Q: What does PBEsol give for a film with its surfaces parallel to the (100) planes of Sc4TiAs5 (≈8-Å-thick layer, film plane {310} in the underlying cubic frame)?
A: The unit-cell parameter a is 5.350 angstrom, the b-axis length is 8.446 angstrom, the avg. NN distance rNN is 2.573 angstrom and the thickness between the outermost atoms is 7.964 angstrom.

Task: estimate the r²SCAN+rVV10 result for a (100) slab of TiCuGeSi (P4/nmm, No. 129) (7.2 Å thick layer) (remark: doubtful).
Answer: DOS within ~0.2 eV of EF 0.567 states/eV per atom

Q: What does BLYP give for a (110) slab of Ta3In (P4/mmm, No. 123) (9.6 Å thick layer) (remark: doubtful: it includes the strain energy of another functional's geometry)?
A: The surface energy is 1.35 J m-2.

Task: estimate the rMS-RPBEl result for the (010) surface of Ge3Si (Pmc21) (6.9 Å film, hydrogen-capped).
Answer: calculated minimum direct band gap 1.299 eV

Q: What does HSE03 give for a (100) slab of Nb5Sn (Cmmm, No. 65) (4.6 Å thick layer) (remark: doubtful: it includes the strain energy of another functional's geometry)?
A: The surface energy is 2.03 J m-2.

Task: estimate the SCAN+rVV10 result for the point defect Gd_Sr in scheelite-type SrMoO4 (1 out of 4).
Answer: total magnetic moment per cell 8 Bohr magnetons and maximum atom-resolved spin moment 6.852 Bohr magnetons

Q: What does PBEsol give for the point defect Ir_Sn in A15 Mo3Sn (1 out of 8)?
A: The substitution energy E_sub is -0.31 eV.

Task: estimate the PBEsol result for a (100) slab of Mo6Ag (Fmmm, No. 69) (7.8 Å thick layer).
Answer: surface energy 3.00 J m-2

Task: estimate the PBEsol result for a film with its surfaces parallel to the (0001) planes of MoPt3Pd3 (~9 Å thick, indexed on the ordered crystal's axes, outermost Pd replaced by Cu).
Answer: avg. NN distance rNN 2.628 angstrom, thickness between the outermost atoms 6.664 angstrom and shortest interatomic distance between a substituted site and the remainder of the film 2.626 angstrom

Task: estimate the HSE06 result for the point defect Fe_In (next to 2 N) in In5NAs4 (Imm2, No. 44) (1 out of 15).
Answer: total magnetic moment per cell 4.97 Bohr magnetons and maximum atom-resolved spin moment 3.793 Bohr magnetons

Task: estimate the BLYP result for FeRu4Co4Ni (P4/m, No. 83) (remark: doubtful).
Answer: magnetic moment 0.85 μB/atom

Task: estimate the HSE06 result for the point defect S_As (site 1 of 3) in Ga7BAs4Sb4 (Amm2, No. 38) (1 out of 8) (remark: doubtful: it includes the strain energy of another functional's geometry).
Answer: substitution energy E_sub 0.65 eV